Simulation summary

the decomposition of (CH3)2NNH2* to CH3N(CH2)NH2* + H* over Ir(111) in the presence of coadsorbed cyclopentadienyl (Cp) at 1.9 nm⁻² (1.61 nm² of surface per periodic cell) was studied in optB88-vdW//rev-vdW-DF2 (remark: the same calculation in rev-vdW-DF2 missed its lab check on clean surfaces' barriers; the layer has a lower arrangement that the search missed; any barrier to entering the layer is left out), where its ETS relative to the gas-phase reactant equals -0.53 eV.
Within rev-vdW-DF2, the reaction Cu(hfac)2(g) + 14 (CH3)2NNH2(g) → Cu(s) + 14 CH3NCH2(g) + 6 HCN(g) + 4 CO(g) + 13 H2(g) + 4 N2(g) + 12 HF(g) (hfac: hexafluoroacetylacetonate) (remark: this method missed its lab check, putting depositions too far uphill) is found to have a reaction energy from total electronic energies of 12.47 eV, a Gibbs free energy of reaction at 200 °C and 1 bar partial pressure of each gas of -20.06 eV, a Gibbs free energy of reaction at 300 °C and 1 bar partial pressure of each gas of -25.72 eV and a Gibbs free energy of reaction at 400 °C and 1 bar partial pressure of each gas of -31.44 eV.